DFT results

At the PBEsol on r2SCAN+rVV10 geometries level, a freestanding polar orthorhombic (Pmn2_1) HfO2 (110) slab with 5 cation layers (indexed with a = 3.4 Å, b = 5.1 Å, c = 3.8 Å, clean slab biaxially strained by -3%) (remark: not checked against measurements) shows a surface formation energy (mean of both faces, relative to the equally strained crystal) of 1.14 J m-2, a relative energy (unstrained monoclinic P21/c bulk taken as zero) of 487.5 meV per cation, a bulk energy difference ΔE (equally strained parent crystal minus unstrained monoclinic P21/c) of 175.6 meV per cation and an absolute value of the vacuum-level discontinuity across the film of 0.00 eV. According to PBEsol on r2SCAN+rVV10 geometries, a t-ZrO2 (112) slab in vacuum (P42/nmc, 8 cation layers) (indexed with a = 3.6 Å, b = 3.6 Å, c = 5.2 Å, clean slab biaxially strained by +1.5%) (remark: not checked against measurements; it may have no barrier to the lower form; only metastable) has a surface formation energy (mean of both faces, relative to the equally strained crystal) of 1.57 J m-2, a relative energy (unstrained monoclinic P21/c bulk taken as zero) of 563.1 meV per cation and an absolute value of the vacuum-level discontinuity across the film of 0.00 eV. According to LDA on r2SCAN+rVV10 geometries, a free-standing (001) film of 6 cation layers cut from monoclinic (P21/c) Hf0.5Zr0.5O2 (Hf and Zr in alternate planes, with 1 × (O replaced by 2 F) on each face per 27 Å² cell) (remark: not checked against measurements) has a surface formation energy (mean of both faces, relative to the crystal and free HF and H2O at 0 K) of 0.06 J m-2, an energy above the monoclinic bulk (space group P21/c), with HF and H2O referenced to the free molecules at 0 K of 16.8 meV per cation, a polymorph energy of the bulk from which the slab was cut, measured from the monoclinic (P21/c) bulk of 0.3 meV per cation, a ΔE per O → 2 F exchange vs. the bare slab (HF in, H2O out, negative if favorable) of -3.065 eV and an absolute value of the vacuum-level discontinuity across the film of 0.07 eV. According to one-shot HSE06 on r2SCAN+rVV10 orbitals and geometries, a free-standing (11-20) film of 2 cation layers cut from α (corundum, R-3c) Al2O3 (indexed on a 4.8 × 4.8 × 13.0 Å cell, bare) (remark: not checked against measurements; it may have no barrier to the lower form; only metastable) has a surface formation energy (mean of both faces) of 2.02 J m-2 and an energy relative to the bulk α (corundum, R-3c) phase of 1120.9 meV per cation. According to one-shot HSE06 on r2SCAN+rVV10 orbitals and geometries, a free-standing (110) film of 8 cation layers cut from zinc blende (F-43m) ZnO (indexed on a 4.5 × 4.5 × 4.5 Å cell, bare) (remark: not checked against measurements) has a surface formation energy (mean of both faces) of 1.03 J m-2, an energy difference ΔE relative to the bulk P63mc wurtzite polymorph of 256.9 meV per cation and an energy of the crystal that it was cut from relative to the bulk wurtzite (P63mc) phase of 22.6 meV per cation. According to rev-vdW-DF2, a PtSi(201) slab (#62) (outer planes as cut: Pt/Si/Si/Pt at depths of 0.0/0.3/0.6/0.9 Å, axes: 5.7 × 3.6 × 6.0 Å) (remark: not checked against measurements) has a surface formation energy of 1.67 J m-2. According to RPBE//rev-vdW-DF2, an Al3Ta(211) slab (#139) (outer planes as cut: Ta/Al/Al/Al at depths of 0.0/0.4/0.8/1.3 Å, axes: 3.8 × 3.8 × 8.6 Å) (remark: not checked against measurements) has a surface formation energy (at mid-range chemical potentials) of 2.39 J m-2. According to r2SCAN+rVV10//rev-vdW-DF2, a TaSi2(10-12) slab (#181) (outer planes as cut: Si/Si2/Si/TaSi at depths of 0.0/0.5/0.9/1.3 Å) (remark: not checked against measurements) has a surface formation energy (at mid-range chemical potentials) of 2.37 J m-2. According to LDA on r2SCAN+rVV10 geometries, a free-standing (100) film of 4 cation layers cut from body-centred tetragonal (P42/mnm) GaN (indexed on a 5.5 × 5.5 × 3.2 Å cell, bare) (remark: not checked against measurements) has a surface formation energy (mean of both faces) of 1.32 J m-2, an energy difference ΔE relative to the bulk P63mc wurtzite polymorph of 484.9 meV per cation, an energy of the crystal that it was cut from relative to the bulk wurtzite (P63mc) phase of 124.9 meV per cation and an absolute value of the vacuum-level discontinuity across the film of 0.00 eV. According to LDA on r2SCAN+rVV10 geometries, a free-standing rutile (P42/mnm) TiO2(101) slab with 6 cation layers (relaxed in-plane lattice parameters, as-cut surface areas, clean surfaces) (remark: not checked against measurements) has a surface formation energy (mean of both faces) of 1.36 J m-2 and an absolute value of the vacuum-level discontinuity across the film of 0.00 eV. At the r2SCAN on r2SCAN+rVV10 geometries level, a free-standing (110) film of 3 cation layers cut from zinc blende (F-43m) AlN (Miller indices referred to a 4.4 × 4.4 × 4.4 Å cell, clean surface) (remark: not checked against measurements) shows a surface formation energy (mean of both faces) of 2.64 J m-2, an energy difference ΔE relative to the bulk P63mc wurtzite polymorph of 1526.2 meV per cation, an energy of the crystal that it was cut from relative to the bulk wurtzite (P63mc) phase of 48.1 meV per cation and an absolute value of the vacuum-level discontinuity across the film of 0.00 eV.